DFT results

* trigonal BaZrAs2O8 (space group P-3, trigonal), titanium incorporated on the arsenic sublattice (TiAs), 1 in 6: PBEsol+U net μ_spin per cell 1 μ_B, largest single-site spin moment (m_max) 0.458 μ_B
* In3Ga2AsSb4 (space group Imm2), (100) surface, 4.4 Å film: HSE (remark: doubtful: it includes the strain energy of another functional's geometry) specific surface energy 0.4 J/m2
* tetragonal Y5Au4Al (space group P4/mmm, tetragonal), (110) slab, 7.5 Å film: PET-OMat-S (machine-learned potential) specific surface energy 0.9 J/m2
* Cd2Zn2Se3Te (space group Pm), neutral Cd-on-Te antisite (next to 1 Cd and 3 Zn), 32-atom cell: r²SCAN mean outward NN displacement Δr around the defect 0.023 Å, greatest distance moved by any host atom 0.812 Å
* triclinic CuZn2P2O8 (space group P-1, triclinic), (001) slab, 12.3 Å film: GGA-PBEsol specific surface energy 0.3 J/m2
* rhombohedral Ga2NAs (space group R3m, rhombohedral), (11-20) slab, 3.6 Å film: r²SCAN electron affinity 3.3 eV
* tetragonal CoPt2 (space group I4/mmm, tetragonal), (100) slab, 4.0 Å film: GGA-PBEsol net spin moment 1.0 Bohr magnetons per atom
* SrCrMn2F8 (space group Cmmm), (100) surface, 3.5 Å film: HSE (remark: not the ground state) largest single-site spin moment (m_max) 4.421 μ_B
* CaPb2Te3, (010) film, about 10 Å thick, with Ba for the outermost Ca: r²SCAN IP 4.2 eV
* tetragonal Sr2CuO2ClI (space group I4mm, tetragonal): r²SCAN DOS near EF (about ±0.2 eV) 0.125 states/eV per atom
* orthorhombic Hf3Nb6Al5Hg (space group Amm2, orthorhombic), middle pair: MACE-MPA-0 (machine-learned potential) pair interaction energy (negative = attractive) -0.286 eV
* Pd5Se (space group C2/m), (010) surface, 8.7 Å film: r²SCAN DOS near EF (about ±0.2 eV) 0.864 states/eV per atom
* monoclinic Y8RuCu2 (space group C2/m, monoclinic), (110) slab, 9.6 Å film: WC work function Φ 2.2 eV
* tetragonal CaAl2Se4 (space group I422, tetragonal), (100) slab, 11.2 Å film: r²SCAN calculated Eg 3.3 eV
* GdPdBi, slab model of the (110) surface, about 12 Å thick: r²SCAN DOS near EF (about ±0.2 eV) 0.140 states/eV per atom, degree of spin polarisation around EF 41.45 %, largest single-site spin moment (m_max) 7.049 μ_B
* trigonal Hf2ZrSn2Se10 (space group P-3m1, trigonal), neutral zirconium-on-tin antisite defect (ZrSn), 45-atom cell, from the pure elements: rVV10 energy of formation -2.4 eV
* Ag3Zn4Al4 (space group P-1), (100) surface, 9.4 Å film: GGA-PBEsol specific surface energy 1.1 J/m2
* orthorhombic CaRhIn4 (space group Pmma, orthorhombic), lead incorporated on the indium sublattice (PbIn) (next to 2 Ca, 8 In and 2 Rh), 1 in 16: r²SCAN (remark: doubtful) energy of substitution 0.4 eV
* orthorhombic La4Pt3Au (space group Pmm2, orthorhombic), neutral gold-on-platinum antisite defect (AuPt) (site 3 of 3), 32-atom cell, from the pure elements: BEEF-vdW (remark: doubtful: it includes the strain energy of another functional's geometry) energy of formation 0.8 eV
* tetragonal VPt12Au3 (space group P4/mmm, tetragonal), neutral oxygen at an interstitial site (O_i), 32-atom cell: GGA-PBEsol DOS near EF (about ±0.4 eV) 1.040 states/eV per atom
* orthorhombic Co3Ni (space group Pmmn, orthorhombic), (001) slab, 12.8 Å film: HSE (remark: doubtful: the run may have ended in a false, metastable or unconverged electronic or spin state) work function Φ 4.8 eV
* monoclinic ScInCrF6 (space group C2, monoclinic), (100) slab, 5.8 Å film: GGA-PBEsol IP 4.1 eV
* hexagonal Y6NiSi2 (space group P-62m, hexagonal): HSE DOS near EF (about ±0.4 eV) 0.928 states/eV per atom
* monoclinic Sn4Ge3Si5 (space group Pm, monoclinic): r²SCAN b lattice parameter 4.132 Å, unit-cell edge length c 10.19 Å